r²SCAN+rVV10 gives orthorhombic (oIII, Pca2_1) Hf0.5Zr0.5O2 with 1.56% of its oxygen sites left vacant without charge compensation ((111) film with εxx = εyy = 0% in the film plane, one quasirandom Hf16Zr16O63 supercell, monodomain, index 1 for the long axis, index 3 for the polarization direction relative to fluorite) a clamped-ion piezoelectric constant e33 of 0.65 C/m2, an ion-relaxation contribution to e33 of -2.32 C/m2 and a clamped-ion C33 of 429 GPa. r²SCAN+rVV10 gives vacancy-compensated Dy-doped Pca2₁ ZrO2, Dy on 12.5% of cation sites and vacancies on 3.12% of O sites (fully relaxed (zero stress), one Zr28Dy4O62 SQS realization, single ferroelectric domain, Voigt axes 1 ∥ long lattice vector and 3 ∥ P counted from fluorite) (remark: a more distorted form of the stress-free polar phase is lower) a clamped-ion piezoelectric constant e33 of 0.54 C/m2, an ion-relaxation contribution to e33 of -1.64 C/m2 and a clamped-ion C33 of 413 GPa. r²SCAN+rVV10 gives wurtzite-type AlN with calcium substituted on 16.7% and silicon on 16.7% of the cation sites ((0001) film, equibiaxial strain 0%, one SQS realization (Al32Ca8Si8N48), single polarization domain) a clamped-ion piezoelectric constant e33 of -0.46 C/m2, an ion-relaxation contribution to e33 of 1.50 C/m2 and a clamped-ion C33 of 429 GPa. r²SCAN+rVV10 gives Ge-doped polar orthorhombic ZrO2 (Pca2₁) with Ge on 6.25% of cation sites ((001) film with εxx = εyy = 0% in the film plane, one quasirandom Zr30Ge2O64 supercell, monodomain, index 1 for the long axis, index 3 for the polarization direction relative to fluorite) a clamped-ion piezoelectric constant e33 of 0.59 C/m2, an ion-relaxation contribution to e33 of -2.47 C/m2 and a clamped-ion C33 of 434 GPa. r²SCAN+rVV10 gives Be-doped wurtzite ZnO with Be on 8.33% of cation sites ((0001) film, equibiaxial strain -3%, one SQS realization (Zn44Be4O48), single polarization domain) a clamped-ion piezoelectric constant e33 of -0.73 C/m2, an ion-relaxation contribution to e33 of 1.67 C/m2 and a clamped-ion C33 of 381 GPa. r²SCAN+rVV10 gives Zr-doped wurtzite Al0.75Sc0.25N with Zr on 12.5% of cation sites and charge-compensating vacancies on 4.17% of cation sites (stress-free, Al28Sc12Zr6N48 SQS supercell, one configuration, monodomain) a clamped-ion piezoelectric constant e33 of -0.36 C/m2, an ion-relaxation contribution to e33 of 3.30 C/m2 and a clamped-ion C33 of 360 GPa. r²SCAN+rVV10 predicts that wurtzite AlN with Be on 4.17% of the cation sites and Sn on 4.17% of the cation sites (stress-free, one quasi-random Al44Be2Sn2N48 cell, single domain) has a clamped-ion piezoelectric constant e33 of -0.44 C/m2, an ion-relaxation contribution to e33 of 1.94 C/m2 and a clamped-ion C33 of 471 GPa. r²SCAN+rVV10 gives wurtzite GaN with Be on 16.7% of the cation sites and Zr on 16.7% of the cation sites (stress-free, one quasi-random Ga32Be8Zr8N48 cell, single domain) a clamped-ion piezoelectric constant e33 of -0.87 C/m2, an ion-relaxation contribution to e33 of 2.85 C/m2 and a clamped-ion C33 of 421 GPa. r²SCAN+rVV10 predicts that wurtzite GaN with Gd on 33.3% of the cation sites (stress-free, one quasi-random Ga32Gd16N48 cell, single domain) has a clamped-ion piezoelectric constant e33 of -0.87 C/m2, an ion-relaxation contribution to e33 of 2.46 C/m2 and a clamped-ion C33 of 335 GPa. r²SCAN+rVV10 predicts that polar orthorhombic (Pca21) HfO2 with Ca on 3.12% of the cation sites and compensating vacancies on 1.56% of the O sites ((001) film at +3% biaxial strain, one quasi-random Hf31CaO63 cell, single domain, axis 1 the long one and 3 along the polarization as counted from fluorite) has a clamped-ion piezoelectric constant e33 of 0.50 C/m2, an ion-relaxation contribution to e33 of -3.04 C/m2 and a clamped-ion C33 of 414 GPa. r²SCAN+rVV10 predicts that La,Sc-codoped polar orthorhombic (Pca2_1) Hf0.5Zr0.5O2 with La on 3.12% and Sc on 3.12% of the cation sites and compensating vacancies on 1.56% of the O sites (fully relaxed (zero stress), one Hf15Zr15LaScO63 SQS realization, single ferroelectric domain, Voigt axes 1 ∥ long lattice vector and 3 ∥ P counted from fluorite) has a clamped-ion piezoelectric constant e33 of 0.60 C/m2, an ion-relaxation contribution to e33 of -2.12 C/m2 and a clamped-ion C33 of 427 GPa. r²SCAN+rVV10 predicts that polar orthorhombic (Pca21) ZrO2 with Ca on 3.12% of the cation sites and compensating vacancies on 1.56% of the O sites ((111) film at -3% biaxial strain, one quasi-random Zr31CaO63 cell, single domain, axis 1 the long one and 3 along the polarization as counted from fluorite) has a clamped-ion piezoelectric constant e33 of 0.61 C/m2, an ion-relaxation contribution to e33 of -3.47 C/m2 and a clamped-ion C33 of 447 GPa. r²SCAN+rVV10 predicts that HfO2:(In,Nb) in the polar Pca2₁ phase, on 12.5% and 12.5% of cation sites respectively (fully relaxed (zero stress), one Hf24In4Nb4O64 SQS realization, single ferroelectric domain, Voigt axes 1 ∥ long lattice vector and 3 ∥ P counted from fluorite) has a clamped-ion piezoelectric constant e33 of 0.61 C/m2, an ion-relaxation contribution to e33 of -2.20 C/m2 and a clamped-ion C33 of 443 GPa. r²SCAN+rVV10 predicts that ZrO2 (polar orthorhombic, No. 29) doped with La on 3.12% of cation sites and F on 1.56% of anion sites (fully relaxed (zero stress), one Zr31LaO63F SQS realization, single ferroelectric domain, Voigt axes 1 ∥ long lattice vector and 3 ∥ P counted from fluorite) has a clamped-ion piezoelectric constant e33 of 0.64 C/m2, an ion-relaxation contribution to e33 of -2.37 C/m2 and a clamped-ion C33 of 414 GPa. r²SCAN+rVV10 predicts that vacancy-compensated Lu-doped Pca2₁ Hf0.5Zr0.5O2, Lu on 6.25% of cation sites and vacancies on 1.56% of O sites ((111) film with εxx = εyy = -2% in the film plane, one quasirandom Hf15Zr15Lu2O63 supercell, monodomain, index 1 for the long axis, index 3 for the polarization direction relative to fluorite) has a clamped-ion piezoelectric constant e33 of 0.61 C/m2, an ion-relaxation contribution to e33 of -2.34 C/m2 and a clamped-ion C33 of 455 GPa. r²SCAN+rVV10 predicts that Ce-doped wurtzite Zn0.67Mg0.33O with Ce on 4.17% of cation sites and charge-compensating vacancies on 4.17% of cation sites (stress-free, Zn28Mg16Ce2O48 SQS supercell, one configuration, monodomain) has a clamped-ion piezoelectric constant e33 of -0.39 C/m2, an ion-relaxation contribution to e33 of 1.77 C/m2 and a clamped-ion C33 of 271 GPa.